{"formula": "Zr2I3Br3", "sg": "Pm", "case": "at 1.5 GPa", "xc": "r2SCAN+rVV10", "calculated band gap [eV]": 0.0}
{"formula": "RuIr", "sg": "P4/mmm", "case": "on the lattice of NbIr", "xc": "GGA-PBE", "calculated band gap [eV]": 0.0}
{"formula": "Sc2I3Br3", "sg": "R3", "xc": "vdW-DF-cx", "calculated band gap [eV]": 1.9}
{"formula": "cubic perovskite rubidium lead iodide", "xc": "PBE0", "calculated band gap [eV]": 2.7}
{"formula": "high-temperature clinoenstatite (magnesium metasilicate)", "sg": "C2/c", "case": "-1.5% isotropic strain within the (001) plane", "expt.": "unstrained MgSiO3 (enstatite, Pbca): band gap 8.8 eV (300 K, normal-incidence specular reflectance)", "xc": "PBE0", "calculated band gap [eV]": 7.4}
{"formula": "spinel zinc indate", "sg": "Fd-3m", "case": "uniaxial strain ∥ [001]: -2.4%", "xc": "HSE06@PBE", "calculated band gap [eV]": 2.6}
{"formula": "SnGe", "sg": "Pmm2", "case": "uniaxial strain ∥ [010]: -2%", "xc": "LDA+SOC", "calculated band gap [eV]": 0.0}
{"formula": "Co3Au3Sn2", "sg": "R3m", "case": "at 6 GPa", "xc": "optB88-vdW", "calculated band gap [eV]": 0.0}